Computed values

Compound  Symmetry  System  Method  Remark  Weak-field ordinary Hall coefficient at 295 K with the magnetic field along the a axis [×10⁻¹⁰ m³/C]  Weak-field ordinary Hall coefficient at 295 K with the magnetic field along the b axis [×10⁻¹⁰ m³/C]  RH (ordinary, B → 0, B ∥ c, T = 295 K, negative if electron-like) [×10⁻¹⁰ m³/C]  Ordinary Hall coefficient R0 in the weak-field limit at 295 K, averaged over directions (negative for electron-like carriers) [×10⁻¹⁰ m³/C]
Y2Rh3Sn5  Cmc2_1  r2SCAN structure, axes a < c < b  LAK + Boltzmann transport with a constant mean free path  the same calculation in r2SCAN missed its lab check; so anisotropic that a polycrystal's value can lie far from the mean  8.48  4.24  4.04  5.59